Computed values

* Ti on W's site in free-standing monolayer WS2 (2H) under 2% biaxial compression: dielectric-dependent range-separated hybrid r2SCAN favoured charge state q for E_F in the middle of the gap -1 e, highest thermodynamically stable charge state 1 e, stable charge state, min. -2 e
* C on S's site in free-standing monolayer MoS2 (2H) under 2% biaxial compression: HSE06 favoured charge state q for E_F in the middle of the gap 0.00 e, highest thermodynamically stable charge state 0.00 e, stable charge state, min. -1 e